Computed values

Calculations on tetragonal (P42/nmc) HfO2 with Y on 9.38% of the cation sites and P on 9.38% of the cation sites (stress-free, one quasi-random Hf26Y3P3O64 cell) with r2SCAN+rVV10 (remark: this method missed its lab check; the tetragonal cell is distorted, and is tetragonal only on average) yield an energy relative to the monoclinic phase of -71.9 meV per formula unit.